With DFT (r2SCAN), we obtain for a Ga atom (bonded to 5 O; to 4 O without the defect; 3.06 Å from the defect) at an O vacancy holding two H (charge +2; as one H on metal and a hydroxyl; the missing O was bonded to 3 In and 1 Zn; nearest metals In at 2.0 Å, Zn at 2.1 Å, In at 2.3 Å, In at 2.7 Å and Ga at 3.1 Å) in amorphous In-Ga-Zn oxide (In:Ga:Zn = 4:2:3) (remark: such values missed their lab check; a learned potential made the glass) a nuclear quadrupole coupling constant C_Q of ⁷¹Ga of 18.0 MHz and an asymmetry η_Q of the quadrupole coupling tensor of 0.67.

Calculations on wurtzite GaN with compensating vacancies on 2.08% of the cation sites and compensating vacancies on 2.08% of the N sites (stress-free, Ga47N47 cell) with r2SCAN+rVV10 yield a volume per cation site of 22.76 Å^3, a c/a ratio of 1.629 and an average internal parameter u of 0.3787.

Calculations on an O atom (neighbours In at 2.10 Å (which has 4 O), In at 2.12 Å (5 O), In at 2.21 Å (5 O); 2.67 Å from the defect) at an O vacancy holding one H (charge +1; as H on metal; the missing O was bonded to 3 In; nearest metals In at 2.2 Å, In at 2.2 Å, In at 2.3 Å, In at 3.8 Å and In at 3.8 Å) in In₂O₃ in the amorphous state with HSE06 ΔSCF on r2SCAN geometries (remark: not checked against measurements; a learned potential made the glass; without the cell's charged background, about 0.2 eV higher per unit of positive charge) yield an oxygen 1s core-level binding energy minus its mean value in the film without defects of 0.00 eV.

Calculations on the gas-phase bond fission of GeCl₂(NH₃) yielding GeCl(NH₃) + Cl with PBE0-D3(BJ)//ωB97X-D3(BJ) (remark: not checked against measurements) yield a bond cleavage energy at 0 K of 4.14 eV.

Calculations on the Si-Si oxidation step for SiGe in aqueous H₂O₂ (cluster model: SiH(GeH₃)₂-SiH₃) (3 further explicit waters, etchant at 1 mol/L, an alternative to the lowest path found, multistep oxidation) with r2SCAN-D4/SMD//B3LYP-D4 (remark: this method missed its lab check) yield an effective activation Gibbs energy at 25 °C (maximum rise above the lowest preceding minimum, reactants included) of 89.2 kJ/mol.

Calculations on Si–O bond cleavage in SiF₃-OSi(OH)₃ (a cluster model of SiO₂) by aqueous F⁻ in the presence of NH₄⁺ (3 further explicit waters, etchant at 1 mol/L, its parts already together, associative path) with PBE0-D3(BJ)/SMD//B3LYP-D4 (remark: this method missed its lab check) yield an effective activation Gibbs energy at 25 °C (maximum rise above the lowest preceding minimum, reactants included) of 42.5 kJ/mol and a log10 of the Eyring rate constant per bond (s⁻¹) at 25 °C and 1 M preassociated etchant of 5.4.

Calculations on the reaction CH3CH2OH* → CH3CH2O* + H* on Rh(111) precovered with 6.0 Cl per nm² (1.01 nm² cell) with optB88-vdW//rev-vdW-DF2 (remark: not checked against measurements) yield a Δ_rE for separately adsorbed species of 0.44 eV.

With DFT (r2SCAN), we obtain for a lithium-on-gallium substitution neighboring a fluorine-on-oxygen substitution in β-Ga₂O₃ (space group C2/m, #12) (in its lowest form at each charge) (remark: not checked against measurements) an acceptor level (0/-1) above E_v of 0.60 eV, a dε(0/-1)/dP, referenced to the VBM of -5 meV/GPa and a pressure coefficient of the energy separation from the (0/-1) level up to the CBM of 50 meV/GPa.

With PBE0-D3(BJ), we obtain for the gas-phase reaction SeH(NEtMe) → SeH2 + MeN=CHMe (remark: not checked against measurements) a ΔH_rxn at 298 K of 9.5 kJ/mol and a reaction entropy at 298 K and 1 bar of 159 J/(mol K).

With r2SCAN+rVV10, we obtain for a free-standing ZrO₂ slab (parent phase: polar orthorhombic Pca21, orientation: (111), cation layers: 5) (polar axis c, at -1.5% biaxial strain, bare) (remark: not checked against measurements; the k-mesh can miss a band edge) an ionisation energy of the positively polarised face of 5.37 eV, an ionisation potential at the negatively polarised face of 7.33 eV, a χ (P⁺ surface) of 2.56 eV, an E_vac − E_CBM at the negative polar face of 4.53 eV and a calculated band-gap energy (counting any surface states) of 2.81 eV.

Calculations on AlB2-type CaGa₂ (space group P6/mmm, #191) (r2SCAN structure) with DFT-PBEsol (remark: the lattice has imaginary phonons at 295 K in one or more functionals) yield a ρ₀λ product along a (constant mean free path approximation) of 16.3 ×10⁻¹⁶ Ω m², a c-axis ρ₀λ figure of merit in the constant-mean-free-path approximation of 14.5 ×10⁻¹⁶ Ω m² and a resistivity-mean free path product ρλ in the constant-λ approximation (from the orientationally averaged conductivity) of 15.7 ×10⁻¹⁶ Ω m².

With PBE0-D3(BJ), we obtain for gaseous [Ba(OtBu)2]2 a dipole moment μ of 8.29 D, an orbital energy of the HOMO of -5.69 eV, a calculated energy difference between the LUMO and the HOMO of 4.63 eV, a ZPE of 1304.9 kJ/mol, a S°(298 K) of 858 J/(mol K) and a harmonic frequency of the strongest IR band of 3115 cm-1.